AlIn$_2$Zr$_3$ in P4/mmm by DFT-r2SCAN => r2SCAN square-wire resistivity ρ (w = 8 nm, T = 300 K, any SOC correction included) 20.0 uOhm cm, Drude relaxation time at 300 K (r2SCAN, with any spin-orbit correction) 12.2 fs, ρ$_{ph}$(77 K) from Ziman's formula (r2SCAN, with any SOC correction) 2.95 uOhm cm, plasma frequency (r2SCAN, with any SOC correction) 4.61 eV, (1/ρ)(dρ/dT) of the phonon-limited resistivity at 300 K in r2SCAN with any SOC correction 0.362 % per K, maximum-to-minimum directional resistivity ratio from r2SCAN with any spin-orbit coupling correction 3.79
Ca3ZnGe3 in Imm2, spin-orbit: if heavy by DFT-r2SCAN => r2SCAN square-wire resistivity ρ (w = 8 nm, T = 300 K, any SOC correction included) 61.4 uOhm cm
CuSc$_3$O in Cmcm by DFT-r2SCAN => r2SCAN square-wire resistivity ρ (w = 8 nm, T = 300 K, any SOC correction included) 82.2 uOhm cm, electron momentum relaxation time at 300 K (Drude model) 8.37 fs, ρ$_{ph}$(77 K) from Ziman's formula (r2SCAN, with any SOC correction) 13.49 uOhm cm, Drude plasma frequency calculated with r2SCAN 2.35 eV, (1/ρ)(dρ/dT) of the phonon-limited resistivity at 300 K in r2SCAN with any SOC correction 0.380 % per K, maximum-to-minimum directional resistivity ratio from r2SCAN with any spin-orbit coupling correction 3.73
ScZr4N in C2/c by DFT-r2SCAN => r2SCAN square-wire resistivity ρ (w = 8 nm, T = 300 K, any SOC correction included) 181.0 uOhm cm, Drude relaxation time at 300 K (r2SCAN, with any spin-orbit correction) 7.9 fs, Ziman resistivity ρ$_e$-ph at T = 77 K 22.23 uOhm cm, plasma frequency (r2SCAN, with any SOC correction) 2.02 eV, (1/ρ)(dρ/dT) of the phonon-limited resistivity at 300 K in r2SCAN with any SOC correction 0.371 % per K, maximum-to-minimum directional resistivity ratio from r2SCAN with any spin-orbit coupling correction 1.86